[HSE06 without dispersion (on r2SCAN+D4's structures)] TaPtTe₅ (Cmcm, orthorhombic), scheme: MBD-FI, parts: layers: HSE06 exfoliation energy without dispersion correction = 1.1 meV/Å²
[HSE06 without dispersion (on r2SCAN+D4's structures)] NbTe₃ (Cmcm, orthorhombic), scheme: MBD-FI, parts: layers: HSE06 exfoliation energy without dispersion correction = 4.9 meV/Å²
[HSE06 without dispersion (on r2SCAN+rVV10's structures)] NbPdTe₂ (P2₁/c, monoclinic), scheme: MBD-FI, parts: layers: HSE06 exfoliation energy without dispersion correction = 1.9 meV/Å²
[HSE06 without dispersion (on r2SCAN+D4's structures)] α-hafnium molybdate, scheme: MBD-FI, parts: layers: HSE06 exfoliation energy without dispersion correction = 4.5 meV/Å²
[the tool for HSE06 with many-body dispersion] α-gallium(II) telluride, scheme: MBD-FI, parts: layers: HSE06 exfoliation energy without dispersion correction = -2.2 meV/Å²
[HSE06 without dispersion (on r2SCAN+rVV10's structures)] CrHfTe₄ (P2/m, monoclinic), scheme: MBD-FI, parts: layers: HSE06 exfoliation energy without dispersion correction = -0.5 meV/Å²
[HSE06 without dispersion (on r2SCAN+rVV10's structures)] Nb₂NiSe₄ (P3̄m1, trigonal), scheme: MBD-FI, parts: layers: HSE06 exfoliation energy without dispersion correction = -1.0 meV/Å²
[HSE06 without dispersion (on r2SCAN+D4's structures)] MoO2Br2 (Cc), scheme: MBD-FI, parts: layers: HSE06 exfoliation energy without dispersion correction = -0.5 meV/Å²
[HSE06 without dispersion (on r2SCAN+D4's structures)] MoAs₂O₇ (P2₁/c, monoclinic), scheme: MBD-FI, parts: layers: HSE06 exfoliation energy without dispersion correction = 1.3 meV/Å²
[HSE06 without dispersion (on r2SCAN+rVV10's structures)] beta-hafnium nitride bromide, scheme: MBD-FI, parts: layers: HSE06 exfoliation energy without dispersion correction = -2.7 meV/Å²
[HSE06 without dispersion (on r2SCAN+rVV10's structures)] niobium ditelluride (R3m, rhombohedral), scheme: MBD-FI, parts: layers: HSE06 exfoliation energy without dispersion correction = -0.1 meV/Å²
[HSE06 without dispersion (on r2SCAN+D4's structures)] 1T-HfS2 (P-3m1), scheme: MBD-FI, parts: layers: HSE06 exfoliation energy without dispersion correction = -1.3 meV/Å²
[HSE06 without dispersion (on r2SCAN+rVV10's structures)] hafnium triselenide (P2₁/m, monoclinic), scheme: MBD-FI, parts: layers: HSE06 exfoliation energy without dispersion correction = -1.5 meV/Å²
[HSE06 without dispersion (on r2SCAN+rVV10's structures)] VSe₅ (Cmcm, orthorhombic), scheme: MBD-FI, parts: layers: HSE06 exfoliation energy without dispersion correction = -1.7 meV/Å²
[HSE06 without dispersion (on r2SCAN+D4's structures)] silver tetrachloroaurate (C2/c, monoclinic), scheme: MBD-FI, parts: layers: HSE06 exfoliation energy without dispersion correction = -1.7 meV/Å²
[HSE06 without dispersion (on r2SCAN+rVV10's structures)] beta-cadmium(II) hydroxide, scheme: MBD-FI, parts: layers: HSE06 exfoliation energy without dispersion correction = 8.5 meV/Å²
[HSE06 without dispersion (on r2SCAN+rVV10's structures)] CrTe₅ (P2/m, monoclinic), scheme: MBD-FI, parts: layers: HSE06 exfoliation energy without dispersion correction = 2.5 meV/Å²
[HSE06 without dispersion (on r2SCAN+rVV10's structures)] 1T-zirconium ditelluride, scheme: MBD-FI, parts: layers: HSE06 exfoliation energy without dispersion correction = 1.9 meV/Å²
[HSE06 without dispersion (on r2SCAN+D3's structures)] Ga4Se3S (P-6m2), scheme: MBD-FI, parts: layers: HSE06 exfoliation energy without dispersion correction = -2.1 meV/Å²
[HSE06 without dispersion (on r2SCAN+rVV10's structures)] Ge₃As₂Te₆ (R3̄m, rhombohedral), scheme: MBD-FI, parts: layers: HSE06 exfoliation energy without dispersion correction = -0.6 meV/Å²
[HSE06 without dispersion (on r2SCAN+rVV10's structures)] hafnium pentatelluride (Cmcm, orthorhombic), scheme: MBD-FI, parts: layers: HSE06 exfoliation energy without dispersion correction = 0.0 meV/Å²
[HSE06 without dispersion (on r2SCAN+D4's structures)] TaBSe (R3̄m, rhombohedral), scheme: MBD-FI, parts: layers: HSE06 exfoliation energy without dispersion correction = -1.4 meV/Å²
[HSE06 without dispersion (on r2SCAN+rVV10's structures)] lead(II) sulfide (Cmcm, orthorhombic), scheme: MBD-FI, parts: layers: HSE06 exfoliation energy without dispersion correction = 4.4 meV/Å²
[HSE06 without dispersion (on r2SCAN+rVV10's structures)] ZnN₂H₄Te (P2₁, monoclinic), scheme: MBD-FI, parts: layers: HSE06 exfoliation energy without dispersion correction = 7.9 meV/Å²
[HSE06 without dispersion (on r2SCAN+rVV10's structures)] LiTlHPO3 (C2), scheme: MBD-FI, parts: layers: HSE06 exfoliation energy without dispersion correction = -1.4 meV/Å²
[HSE06 without dispersion (on r2SCAN+D4's structures)] tellurite (tellurium dioxide), scheme: MBD-FI, parts: layers: HSE06 exfoliation energy without dispersion correction = 5.4 meV/Å²
[the tool for HSE06 with many-body dispersion] hafnium ditelluride (P3̄m1, trigonal), scheme: MBD-FI, parts: layers: HSE06 exfoliation energy without dispersion correction = -1.6 meV/Å²
[HSE06 without dispersion (on r2SCAN+rVV10's structures)] Mg₂Ga₂Te₂S₃ (P3̄m1, trigonal), scheme: MBD-FI, parts: layers: HSE06 exfoliation energy without dispersion correction = -0.9 meV/Å²